monoclinic zirconium oxide, $\mathrm{Se_{O}}$ center, charge +3, spin 1/2, on the O site with 3 Zr at a mean 2.09 Å, about C1 symmetry, nucleus: Zr with 7 O at 2.03 to 2.30 Å and 1 Se at 3.54 Å, 3.54 Å from the atom with the most spin by DD-PBE0 on HSE06 geometries (remark: this charge is never the stable one; the sign means little, as η is near 1) -> quadrupolar coupling constant of ⁹¹Zr 25.9 MHz